Computed values

orthorhombic Au4Ag(001) surface (space group #71), 14.7 Å thick film
functional: PBE
DOS within ~0.2 eV of E_F: 0.283 states/eV per atom

strontium (Sr), (10-10) slab, film thickness ~11 Å
functional: vdW-DF-cx
remark: doubtful: the average over energy may be far from the value at the Fermi level itself, and can even change the other way
DOS within ~0.2 eV of E_F: 1.517 states/eV per atom

orthorhombic aluminium antimonide (AlSb) (space group #63), (100) face, 10.9 Å thick film
functional: LDA
remark: doubtful
DOS within ~0.2 eV of E_F: 0.460 states/eV per atom

tetragonal Th2Al(101) surface (space group #140), 13.5 Å thick film
functional: LDA
DOS within ~0.2 eV of E_F: 1.225 states/eV per atom

hexagonal dinickel germanide (Ni2Ge) (space group #194)
functional: PBEsol
DOS within ~0.2 eV of E_F: 0.599 states/eV per atom

hexagonal ScCd3(0001) surface (space group #194), 9.6 Å thick film
functional: PBEsol
remark: doubtful
DOS within ~0.2 eV of E_F: 0.654 states/eV per atom

TiMo, (010) slab, ~12 Å thick ({110} of the parent cubic lattice), outermost Ti replaced by Ni
functional: PBE
DOS within ~0.2 eV of E_F: 1.297 states/eV per atom
spin polarization near E_F: 0.16 %
largest single-site spin moment (m_max): 0.298 μB

orthorhombic TiCoSi4(010) surface (space group #38), 6.9 Å thick film
functional: r²SCAN+rVV10
DOS within ~0.2 eV of E_F: 0.380 states/eV per atom

monoclinic CoAuSb4(110) surface (space group #10), 12.7 Å thick film
functional: PBEsol
DOS within ~0.2 eV of E_F: 0.376 states/eV per atom

trigonal SrGa2H2 (space group #164)
functional: WC
DOS within ~0.2 eV of E_F: 0.048 states/eV per atom

hexagonal vanadium(III) nitride (VN) (space group #194), (10-10) face, 7.1 Å thick film
functional: PBE
DOS within ~0.2 eV of E_F: 0.674 states/eV per atom

delafossite PdCoO2(10-10) surface (space group #166), 5.8 Å thick film
functional: PBE
DOS within ~0.2 eV of E_F: 0.747 states/eV per atom

tetragonal RuNiSi4(101) surface (space group #123), 6.4 Å thick film
functional: PBE
DOS within ~0.2 eV of E_F: 0.426 states/eV per atom

rhombohedral nickel trialuminide (NiAl3) (space group #166)
functional: PBEsol
DOS within ~0.2 eV of E_F: 0.281 states/eV per atom
average electron speed at the Fermi level: 7.134 10⁵ m/s

tetragonal SrAgCoAs2 (space group #129)
functional: revPBE
DOS within ~0.2 eV of E_F: 0.494 states/eV per atom

trigonal HfSeTe (space group #156)
functional: PBE+D3(BJ)
DOS within ~0.2 eV of E_F: 0.227 states/eV per atom

Zr3Al, (0001) slab, thickness ≈ 10 Å, Na substituted for the outermost Zr
functional: PBEsol
DOS within ~0.2 eV of E_F: 0.926 states/eV per atom

HfRu, (110) film, about 9 Å thick, with Zr for the outermost Hf
functional: PBE+SOC
DOS within ~0.2 eV of E_F: 0.716 states/eV per atom

face-centered cubic lanthanum metal(001) surface, 20.6 Å thick film
functional: LDA
DOS within ~0.2 eV of E_F: 1.659 states/eV per atom

V3B2 (space group P4/mbm)
functional: LDA
DOS within ~0.2 eV of E_F: 0.363 states/eV per atom

tetragonal NaGa4 (space group #139)
functional: r²SCAN
DOS within ~0.2 eV of E_F: 0.181 states/eV per atom

orthorhombic WSnO4(100) surface (space group #65), 13.6 Å thick film
functional: RPBE
DOS within ~0.2 eV of E_F: 0.268 states/eV per atom

ErP (space group Fm-3m), (001) surface, 5.6 Å film
functional: r²SCAN
remark: not the ground state
DOS within ~0.2 eV of E_F: 2.045 states/eV per atom
spin polarization near E_F: -97.48 %
largest single-site spin moment (m_max): 2.880 μB

orthorhombic CoNiGeSi(010) surface (space group #26), 5.7 Å thick film
functional: LDA
DOS within ~0.2 eV of E_F: 0.436 states/eV per atom